DFT results

ZrSnO4 in Pmmm | r2SCAN | total-energy difference E − E(ordered I41md): -26.55 meV atom⁻¹